Calculated properties

Q: What does GGA-PBEsol give for KAuC2 in P42/mmc?
A: The theoretical energy gap is 1.87 eV.